Computed values

1. HfTa2AlC2 (P6_3/mmc, #194): DFT-PBEsol stiffness matrix element C33 359.3 GPa, stiffness matrix element C44 172.0 GPa, Poisson's ratio from the Hill-averaged bulk and shear moduli 0.217